Calculated properties

CaAgAs (Pnma) was studied in r²SCAN, where its root mean square displacement (RMSD) of Ca along the crystallographic a axis at 298 K equals 0.094 Å, its rms vibrational amplitude of Ca in the b direction at 298 K equals 0.097 Å, its rms thermal displacement of Ca atoms parallel to c at 298 K equals 0.094 Å, its root mean square displacement (RMSD) of Ag along the crystallographic a axis at 298 K equals 0.135 Å, its rms vibrational amplitude of Ag in the b direction at 298 K equals 0.118 Å and its rms thermal displacement of Ag atoms parallel to c at 298 K equals 0.106 Å. Within r²SCAN+U, inverse spinel nickel gallium oxide (Imma, orthorhombic) is found to have a root mean square displacement (RMSD) of O along the crystallographic a axis at 298 K of 0.067 Å, an rms vibrational amplitude of O in the b direction at 298 K of 0.066 Å and an rms thermal displacement of O atoms parallel to c at 298 K of 0.065 Å.